At the r2SCAN level, tetragonal Y2HfIr4Ga3 intermetallic [No. 115] shows a volume-normalized absorption cross section of a small nanosphere in water (400–700 nm) of 14 μm²/μm³ and a volume-normalized absorption cross section of a small nanosphere in water (700–1350 nm) of 5.4 μm²/μm³. According to r2SCAN, tetragonal Ti4MnAl3 intermetallic [No. 123] has a volume-normalized absorption cross section of a small nanosphere in water (400–700 nm) of 12 μm²/μm³ and a volume-normalized absorption cross section of a small nanosphere in water (700–1350 nm) of 4.6 μm²/μm³. According to r2SCAN, trigonal C1 Hf4 N1 Zn2 [No. 164] has a volume-normalized absorption cross section of a small nanosphere in water (400–700 nm) of 18 μm²/μm³ and a volume-normalized absorption cross section of a small nanosphere in water (700–1350 nm) of 6.7 μm²/μm³. According to r2SCAN, cubic tantalum gallium nitride (Ta3Ga2N) [No. 213] has a volume-normalized absorption cross section of a small nanosphere in water (400–700 nm) of 12 μm²/μm³ and a volume-normalized absorption cross section of a small nanosphere in water (700–1350 nm) of 4.9 μm²/μm³. According to r2SCAN, tetragonal BaMgAg2In intermetallic [No. 119] has a volume-normalized absorption cross section of a small nanosphere in water (400–700 nm) of 30 μm²/μm³ and a volume-normalized absorption cross section of a small nanosphere in water (700–1350 nm) of 3.8 μm²/μm³. At the r2SCAN level, cubic europium(II,III) sulfide (Eu3S4) [No. 220] shows a volume-normalized absorption cross section of a small nanosphere in water (400–700 nm) of 3.2 μm²/μm³ and a volume-normalized absorption cross section of a small nanosphere in water (700–1350 nm) of 10 μm²/μm³. According to r2SCAN, orthorhombic In1 Pd1 Pt2 Sn2 Y3 [No. 38] has a volume-normalized absorption cross section of a small nanosphere in water (400–700 nm) of 14 μm²/μm³ and a volume-normalized absorption cross section of a small nanosphere in water (700–1350 nm) of 4.1 μm²/μm³. According to r2SCAN, tetragonal Mn2FeNi intermetallic [No. 119] has a volume-normalized absorption cross section of a small nanosphere in water (400–700 nm) of 9.5 μm²/μm³ and a volume-normalized absorption cross section of a small nanosphere in water (700–1350 nm) of 4.2 μm²/μm³. According to r²SCAN+rVV10, LaMg8Sb6 [R-3] has a volume-normalized absorption cross section of a small nanosphere in water (400–700 nm) of 4.6 μm²/μm³ and a volume-normalized absorption cross section of a small nanosphere in water (700–1350 nm) of 3.1 μm²/μm³. At the r2SCAN level, tetragonal CaPtAl5 intermetallic [No. 123] shows a volume-normalized absorption cross section of a small nanosphere in water (400–700 nm) of 16 μm²/μm³ and a volume-normalized absorption cross section of a small nanosphere in water (700–1350 nm) of 5.1 μm²/μm³. According to r2SCAN, BaAg2Zn3 [P6/mmm] has a volume-normalized absorption cross section of a small nanosphere in water (400–700 nm) of 21 μm²/μm³ and a volume-normalized absorption cross section of a small nanosphere in water (700–1350 nm) of 3.8 μm²/μm³. According to r2SCAN, hexagonal yttrium rhodium antimonide (YRhSb) [No. 189] has a volume-normalized absorption cross section of a small nanosphere in water (400–700 nm) of 11 μm²/μm³ and a volume-normalized absorption cross section of a small nanosphere in water (700–1350 nm) of 4.6 μm²/μm³. At the r2SCAN level, tetragonal ScGa2Al intermetallic [No. 123] shows a volume-normalized absorption cross section of a small nanosphere in water (400–700 nm) of 8.8 μm²/μm³ and a volume-normalized absorption cross section of a small nanosphere in water (700–1350 nm) of 4.6 μm²/μm³. According to r2SCAN, monoclinic SrCa8Rh2 intermetallic [No. 12] has a volume-normalized absorption cross section of a small nanosphere in water (400–700 nm) of 45 μm²/μm³ and a volume-normalized absorption cross section of a small nanosphere in water (700–1350 nm) of 8.0 μm²/μm³. According to r2SCAN, tetragonal calcium palladium germanide (CaPd4Ge2) [No. 136] has a volume-normalized absorption cross section of a small nanosphere in water (400–700 nm) of 22 μm²/μm³ and a volume-normalized absorption cross section of a small nanosphere in water (700–1350 nm) of 4.8 μm²/μm³. At the r2SCAN level, AgGa8 [I4/mmm] shows a volume-normalized absorption cross section of a small nanosphere in water (400–700 nm) of 2.7 μm²/μm³ and a volume-normalized absorption cross section of a small nanosphere in water (700–1350 nm) of 0.75 μm²/μm³. At the r2SCAN level, FeNiRhCu [F-43m] shows a volume-normalized absorption cross section of a small nanosphere in water (400–700 nm) of 11 μm²/μm³ and a volume-normalized absorption cross section of a small nanosphere in water (700–1350 nm) of 3.5 μm²/μm³. According to r2SCAN, orthorhombic Fe3Rh4Al intermetallic [No. 47] has a volume-normalized absorption cross section of a small nanosphere in water (400–700 nm) of 10 μm²/μm³ and a volume-normalized absorption cross section of a small nanosphere in water (700–1350 nm) of 4.3 μm²/μm³. At the r2SCAN level, monoclinic nickel platinum silicide (Ni3PtSi4) [No. 11] shows a volume-normalized absorption cross section of a small nanosphere in water (400–700 nm) of 13 μm²/μm³ and a volume-normalized absorption cross section of a small nanosphere in water (700–1350 nm) of 7.3 μm²/μm³. At the r2SCAN level, BaPt4In6 [P-6m2] shows a volume-normalized absorption cross section of a small nanosphere in water (400–700 nm) of 23 μm²/μm³ and a volume-normalized absorption cross section of a small nanosphere in water (700–1350 nm) of 3.9 μm²/μm³. At the r2SCAN level, trigonal Bi6 Ge1 Zr10 [No. 162] shows a volume-normalized absorption cross section of a small nanosphere in water (400–700 nm) of 15 μm²/μm³ and a volume-normalized absorption cross section of a small nanosphere in water (700–1350 nm) of 5.0 μm²/μm³. At the r²SCAN+U level, tetragonal magnesium chromium vanadium oxide (Mg6CrVO8) [No. 123] shows a volume-normalized absorption cross section of a small nanosphere in water (400–700 nm) of 1.1 μm²/μm³ and a volume-normalized absorption cross section of a small nanosphere in water (700–1350 nm) of 9.3 μm²/μm³. According to r2SCAN, La6Mg23Ge [Fm-3m] has a volume-normalized absorption cross section of a small nanosphere in water (400–700 nm) of 18 μm²/μm³ and a volume-normalized absorption cross section of a small nanosphere in water (700–1350 nm) of 4.1 μm²/μm³. According to r2SCAN, tetragonal Al2 Co1 Mn2 Ni2 Pt1 [No. 115] has a volume-normalized absorption cross section of a small nanosphere in water (400–700 nm) of 18 μm²/μm³ and a volume-normalized absorption cross section of a small nanosphere in water (700–1350 nm) of 9.3 μm²/μm³.